[r2SCAN] Ta24Os5Au3 (P4/mmm): magnetization M = 0.00 μB/atom